When a 2D sheet of GaInSeTe (two monolayers in the same orientation, selenium above tellurium) is calculated with PBE0@PBE (remark: doubtful), the electron affinity is 3.9 eV.

Experiment gives WSi2 (I4/mmm) a = 3.211, c = 7.868 Å (C11) and a density of 9.9 g/cm³ (C11b). When tetragonal WSi2 [I4/mmm] is calculated with PBE, the lattice constant a is 3.229 Å, the lattice constant c is 7.868 Å, the density is 9.717 g/cm³, the mean distance to the nearest neighbour is 2.612 Å and the mean distance from Si to its 10 nearest neighbours is 2.632 Å.